Calculated properties

r2SCAN+rVV10//rev-vdW-DF2 run on splitting of surface-bound AlH(CH3)2 into surface-bound Al(CH3)2 and H on the Al/Co-terminated (110) face of CoAl already carrying 6.6 CH3 adsorbates per square nanometer, A = 0.91 nm² (remark: the same calculation in rev-vdW-DF2 missed its lab check on clean surfaces' barriers; the layer rearranges into a higher form than its reference, and a lower one may exist; the slab's lower magnetic state isn't used) finished: E_TS − E_IS, with the adsorbed reactant as initial state = 0.26 eV